Computed values

Within r²SCAN, Cd2HfAlPd4 in P4/mmm (1 + 1 superlattice) is found to have a mean atomic volume of 16 Å^3/atom. Bi4Se2S in R-3m was studied in HSE06+D3(BJ), where its computed band gap equals 0.0 eV. Within MACE-MPA-0+D3(BJ) (machine-learned potential), Th2SnPbS6 in Pm (1 + 1 superlattice) is found to have a Debye temperature from elastic constants of 238.8 K. CrFePt6 in Pmma (2 + 2 superlattice) was studied in GGA-PBEsol, where its D(E) averaged from about 0.4 eV below to about 0.4 eV above E_F equals 1.169 states/eV per atom, its spin polarisation near the Fermi level equals 7.13 %, its largest local magnetic moment (spin contribution) equals 3.254 Bohr magnetons and its orbital part of the moment on the most strongly magnetic element equals 0.072 Bohr magnetons.